Computed values

* 4H-SiC (space group P63mc), Al on Si's site, 4H polytype, charge 0, spin 1/2, on the hexagonal site of Si, about C1 symmetry, nucleus: C with 3 Si at 1.85 to 1.86 Å and 1 Al at 2.01 Å, with the most spin: PBEsol on HSE06 geometries (remark: the cell is far too small for this state; sensitive to the k-mesh; rough, as it's sensitive to the k-mesh) isotropic ¹³C hyperfine coupling a 3.94 MHz, axial ¹³C hyperfine coupling b (A∥ = a + 2b) 6.97 MHz